Simulation summary

According to optB88-vdW//rev-vdW-DF2, the surface reaction CCHC(C)CHCCHC_ads → CHCCHC(C)CHC_ads + C_ads over Ru(10-11) (remark: the same calculation in rev-vdW-DF2 missed its lab check) has a forward barrier E_a,fwd, referenced to the adsorbed reactant of 1.22 eV.